First-principles data

compound & space group & theory & remark & result \\
\hline
Zr$_2$PbCaO$_6$ & P4/mmm & SCAN & doubtful: it includes the strain energy of another functional's geometry & formation energy -3.1 eV per atom \\
Sn4S5Se3 & P3m1 & r2SCAN & - & hole mass (harmonic mean over directions) 0.603 m_e \\
ordered Zn$_2$Sn$_{0.25}$Si$_{0.25}$Ge$_{0.5}$ & I4/mmm & r2SCAN & - & computed band gap 0.0 eV \\
rutile (TiO$_2$) & - & r2SCAN & - & energy relative to the anatase structure 10.73 meV/atom \\